DFT results

* interstitial O at the asymmetric 31° grain boundary (-5 -3 4)/(-3 2 1) in θ-CuAl2, site ranked 46 of 88 from the most stable by a learned potential, 0.91 solute atoms per nm²: GGA-PBEsol (remark: not checked against measurements) energy change on segregation from the most stable site in bulk CuAl2 (negative for binding) 1.12 eV